Computed values

crystal & space group & system & functional & remark & result \\
\hline
pristine NiSi(010) in the Pnma setting with b as the smallest lattice parameter & - & N atom (bonded to 3 Si, and to Si of the surface) of intact adsorbed trisilylamine, coverage 0.89 × 10¹⁴ cm⁻² & r2SCAN ΔSCF on r2SCAN+rVV10 geometries & not checked against measurements; the thin slab distorts; the surface is metastable, as it has a lower form; partly dissociated, with a bond stretched by over 18%; at best metastable, as a reacted form is lower & work-function-corrected N 1s binding energy shift vs. N with 3 bonded Si neighbours in SiH₃(NSi₂H₆) vapour (Φ of the adsorbate-free surface added) -0.54 eV; nitrogen 1s chemical shift (initial-state part, relative to nitrogen bonded to 3 Si in SiH₃(NSi₂H₆) vapour, after adding the work function of the surface without adsorbates) 2.12 eV; core-hole screening part of ΔEB(N 1s) relative to N coordinated by 3 Si in SiH₃(NSi₂H₆)(g), with the adsorbate-free work function Φ added -2.66 eV \\
bare AlN(10-10) & - & band of the Mo-O stretch of O bonded to Mo (one mode per cell) at the reacting site after the step MoO2Cl2 → MoO2Cl* + Cl*, in-plane cell area of 0.9 nm² & rev-vdW-DF2 & the product may have lower forms & d_avg of the bonds involved in the stretching mode 1.687 Å \\
Cl loss from SiCl₂CH₃* to give SiClCH₃* and Cl* on Si-terminated C49-TiSi₂(021) (a axis shortest, b axis longest) & - & - & harmonic transition-state theory on optB88-vdW//rev-vdW-DF2 & the same calculation in rev-vdW-DF2 missed its lab check on barriers; the saddle is mainly another motion than the bond's breaking & log10(k1/s⁻¹), forward step, T = 200 °C 6.6; log10(k1/s⁻¹), forward step, T = 300 °C 7.6; log10(k1/s⁻¹), forward step, T = 400 °C 8.3; log10 of the reverse rate constant in s⁻¹ at 300 °C, per site at unit coverages 4.3 \\
one phosphorus atom incorporated on the zirconium sublattice of ZrSi₂ at 4.3 Å below the silicon-terminated (021) face & - & axes c < a < b, P relaxes off the site & r2SCAN+rVV10 on rescaled rev-vdW-DF2 geometries & the same calculation in rev-vdW-DF2 missed its lab check on pure metals; reference state: metastable, as a structure with a displaced host atom lies lower & segregation energy relative to the equivalent site 4.6 Å below the surface (negative if this site is favored) 0.16 eV \\
monoclinic HfO2 & P21/c & In on Hf's site next to a vacancy of O, charge -2, spin 1/2, on the O site with 3 Hf at a mean 2.08 Å, about C1 symmetry, nucleus: O with 3 Hf at 2.04 to 2.14 Å, 3.78 Å from the atom with the most spin & PBEsol on HSE06 geometries & - & isotropic ¹⁷O hyperfine constant A_iso -8.64 MHz; anisotropic ¹⁷O hyperfine coupling constant b (A∥ = a + 2b) -0.99 MHz; CQ(¹⁷O) 1.00 MHz; Voronoi spin population of the atom 0.016 electrons \\
beta-Si3N4 & P63/m & Sb on N's site, in its lowest form at each charge & r2SCAN meta-GGA & not checked against measurements & relaxation volume (charge state +2, electron reservoir at the VBM) 20.6 Å^3; relaxation volume (charge state +2, electron reservoir at the CBM) 25.2 Å^3; change in formation energy per unit tensile biaxial strain in the (001) plane for charge state +2 with the Fermi level at the valence band maximum -852 meV/%; strain derivative of the defect formation energy under uniaxial tension along [100], charge state +2, Fermi level at the VBM -246 meV/% \\
InGaZnO₄ (amorphous, quench rate = 270 K/ps) & - & O atom (bonded to 2 In and 1 Zn; 3.81 Å from the defect) at interstitial H (charge +1; as a hydroxyl; nearest metals In at 2.4 Å, In at 2.6 Å, Zn at 2.8 Å, Zn at 2.8 Å and Ga at 2.8 Å) & r2SCAN meta-GGA & not checked against measurements; a learned potential made the glass; without the cell's charged background, about 0.2 eV higher per unit of positive charge; with the core hole its sign may differ & initial-state O 1s core-level binding energy shift relative to the O average in the defect-free film -0.41 eV; O 1s binding energy shift without final-state effects, relative to the same atom in the absence of the defect 0.09 eV \\
Ru(0001) with a (2×2) overlayer of 0.25 ML O in hcp hollow sites & - & MoF6 adsorbed, A = 1.01 nm² per cell & r2SCAN+rVV10 & - & change in the cell's dipole moment on adsorption (positive if its positive end points outward) -0.68 e Å; work-function shift on adsorption 1.19 eV; ZPE correction to the adsorption energy 0.00 eV; harmonic-limit adsorption entropy at 250 °C, 1 bar -167 J/(mol K) \\
bare copper(111) & - & reaction [C5H7N2]* + Ru(tmm)(CO)3 → [C5H7N2]Ru(tmm)(CO)2* + CO (Ru(tmm)(CO)3 = tricarbonyl(trimethylenemethane)ruthenium) at a full inhibitor layer of 1,3-dimethylimidazol-2-ylidene (bound by IMe → C5H7N2* + ½ H2; 3.4 per nm²), less one molecule per cell,, A = 1.48 nm² per cell & optB88-vdW//r2SCAN+rVV10 & not checked against measurements; from a constrained structure, not a true saddle & ETS relative to the separated reactants 2.68 eV; surface reaction barrier starting from the adsorbed state 3.35 eV \\
polar orthorhombic (Pca21) Hf₀.₅Zr₀.₅O₂ with Gd on 6.25% of the cation sites and compensating vacancies on 1.56% of the O sites & - & (111) growth plane, -2% biaxial strain, disorder represented by a single quasi-random Hf₁₅Zr₁₅Gd₂O₆₃ supercell & r2SCAN+rVV10 & - & Z*(Gd), mean 4.05 e; Z*(Hf), mean 5.22 e; Z*(Zr), mean 5.30 e; Z*(O), mean -2.63 e \\
hydroxylated wurtzite ZnO(0001), with 5.6 bridging OH per nm² & - & reaction O-H* + InMe3 → O-InMe2* + CH4 (first ligand exchange), 1.08 nm² cell & rev-vdW-DF2//r2SCAN+rVV10 & r2SCAN+rVV10 missed its lab check on barriers; the polar slab has an unscreened field & barrier height referenced to the adsorbed state 0.70 eV; ETS relative to separated reactants -0.38 eV; Ea,rev (from adsorbed products) 1.61 eV \\
CuAl2 & I4/mcm & S trapped at a vacancy of Al & RPBE on rescaled r2SCAN geometries & not checked against measurements & common logarithm of the vacancy content per matrix atom that puts half of the S in S–vacancy complexes at 100 °C -17.4; common logarithm of the vacancy content per matrix atom that puts half of the S in S–vacancy complexes at 400 °C -10.1; common logarithm of the vacancy content per matrix atom that puts half of the S in S–vacancy complexes at 800 °C -6.8 \\
a-SiBCN (8 at.% H, Si₂₈B₂₄N₅₄C₈H₁₀ supercell) & - & reaction B-C + H2 → B-H + H-C of one molecule with one B-C bond, at one representative 1.61 Å B–C bond, attacked B coordinated by 2 N and 1 C, leaving C by 1 B and 3 Si at 102°, 110° and 132° to that bond & transition-state theory on r2SCAN+rVV10 & not checked against measurements; the glass is a bond-switching model; other bonds change too; this glass's gap and easiest reactions may be those of defects; may be several orders of magnitude too high; no tunnelling or back reaction & intrinsic rate constant at 25 °C with the molecule in place at the bond (log10 of the value in s⁻¹) -29.1; log10 of the reaction rate per bond in s⁻¹ at 25 °C, in equilibrium with the gas at 1 bar -30.5 \\
an isolated pair of neutral Nb and Hf atoms & - & lowest electronic state found, spin-unrestricted & scalar-relativistic MP2 & unlike r2SCAN's & net number of unpaired spins at a separation of 2 Å 1 \\
solid Zr(mmp)2(OtBu)2 & - & molecular crystal, space group P212121, 4 formula units per primitive cell, an ordered model of a disordered crystal & rev-vdW-DF2 & - & mass density 1.293 g/cc; smallest unit cell dimension 9.896 Å; intermediate lattice parameter 10.727 Å; max(a, b, c) 21.473 Å \\
zincblende AlSb & - & Ru substitutional on Al, Δμi = 0 for all elements, relative to the elemental phases & rev-vdW-DF2 with HSE06 band edges & not checked against measurements & defect formation enthalpy with the Fermi energy at midgap 2.66 eV; ground-state defect charge for EF − EV = Eg/2 0.00 e \\